Computed values

With PET-OMAD-S (machine-learned potential), we obtain for Ga$_{4}$Al$_{4}$PNSb$_{6}$ (I$\bar{4}$2m) a formation energy of -0.06 eV/atom.

Calculations on a (0001)-oriented surface of Mn$_{3}$Pt (P6$_{3}$/mmc) (7.9 Å thick film) with DFT-PBE (remark: doubtful) yield a WF of 4.80 eV.